Task: estimate the CCSD(T)//ωB97X-D3(BJ) result for the gas-phase dissociative ionization e⁻ + dmp → (CH3)2NCH2CHCH2 + H⁺ + 2 e⁻ (parent molecule: 3-dimethylaminopropyl radical) (remark: not checked against measurements).
Answer: thermochemical threshold E$_{th}$(0 K) 14.97 eV